First-principles data

r²SCAN gives NaFe12As6 [P-31m] a formation energy of -0.10 eV/atom.